DFT results

PBE+D3(BJ) gives Al2CO (space group R3m) a volume per atom of 11 Å3/atom.